Simulation summary

ωB97X-D3(BJ) gives gaseous AsMe2(OiPr) (name: isopropoxydimethylarsine) a Hirshfeld atomic charge of As of 0.25 e, a Hirshfeld charge q(CH3) of each methyl ligand of -0.04 e and a net Hirshfeld charge on the OiPr ligand of -0.17 e.